{"compound": "Tl2Ni3IrTe6", "space_group": "P-3m1", "method": "HSE06, intrinsic part, bands filled at 300 K", "intrinsic spin Hall conductivity calculated with HSE06 [ħ/e S/cm]": 101, "SHC for spin along the spin-current direction (HSE06) [ħ/e S/cm]": 29}
{"compound": "ScZrN2", "space_group": "P4/mmm", "method": "r2SCAN", "resistivity ρ at 300 K [μΩ·cm]": 10.7}